We ran r2SCAN on trigonal Li1 S1 Sc1 Se1 [P3m1] and found that its hole effective mass (harmonic mean over directions) is 0.443 m0, its G_Hill is 17.47 GPa, its Hill Young's modulus EH is 47.10 GPa, its C11 is 108.8 GPa and its C12 is 31.60 GPa.